cubic Mg$_{2}$Ge(110) covered by tetragonal ZrO$_{2}$(100); r²SCAN+rVV10; work of separation: 1.59 J m-2; shortest interatomic distance across the interface: 1.92 Å; dipole-induced potential shift at the interface: -1.77 eV